| Formula | Case | Theory | Remark | Pseudocubic lattice parameter, shortest axis [Å] | Intermediate edge length of the pseudocubic cell [Å] | Pseudocubic long-axis length [Å] |
|---|---|---|---|---|---|---|
| Hf0.5Zr0.5O2 (Pca2₁) doped with Ge at 6.25% of the cation sublattice | film constrained in plane to the (001) net of the polar phase, biaxially strained by +3%, own lowest-energy orientation, alloy modeled by one Hf15Zr15Ge2O64 SQS | DFT (PBEsol) | not checked against measurements; the best-oriented polar phase is strongly distorted | 4.938 | 5.165 | 5.425 |
| tetragonal P42/nmc phase of HfO2 with Gd (6.25% of cation sites) and Si (3.12% of cation sites), charge-balanced by vacancies on 1.56% of the O sublattice | fully relaxed, single Hf29Gd2SiO63 SQS | DFT (PBEsol) | not checked against measurements; the tetragonal cell is distorted, and is tetragonal only on average | 5.073 | 5.106 | 5.157 |
| tetragonal (P42/nmc) Hf0.5Zr0.5O2 with Sm on 12.5% of the cation sites and compensating vacancies on 3.12% of the O sites | stress-free, one quasi-random Hf14Zr14Sm4O62 cell | HSE06 hybrid DFT | not checked against measurements; the tetragonal cell is distorted, and is tetragonal only on average; nearer to cubic than to tetragonal | 5.135 | 5.151 | 5.153 |
| t-Hf0.5Zr0.5O2:Mg (P42/nmc) with 6.25% Mg on the cation sublattice and 3.12% charge-compensating V_O on the O sublattice | fully relaxed, single Hf15Zr15Mg2O62 SQS | DFT-LDA | not checked against measurements | 5.018 | 5.022 | 5.082 |